Simulation summary

crystal & symmetry & case & functional & remark & result \\
\hline
EuAgP & P6$_3$/mmc, hexagonal & (10$\bar{1}$2) face, AgP-terminated, with 2 Eu beneath & DFT (r2SCAN) & - & E$_{surf}$ 0.82 J m-2 \\
CuBSeS & Cc, monoclinic & Se$_{B}$ center & r2SCAN with HSE06 band edges & - & unpaired-spin count for q = +1 0.00; unpaired-spin count for q = 0 1; unpaired-spin count for q = -1 0.00; unpaired-spin count for q = -2 1 \\
AgCuAl2Te4 & I-4 & Ag vacancy & hybrid DFT (HSE06) & - & E(0/-1) - E$_{VBM}$ 0.08 eV; E$_{CBM}$ - E(0/-1) 2.04 eV \\
Ba(PF$_6$)F & P$\bar{1}$, triclinic & Cl$_{F}$ center, site 2i at 0.28 0.59 0.59 & r2SCAN with HSE06 band edges & further charges may be stable & FWHM at 300 K of the luminescence from electron capture by a centre of charge +1 0.90 eV \\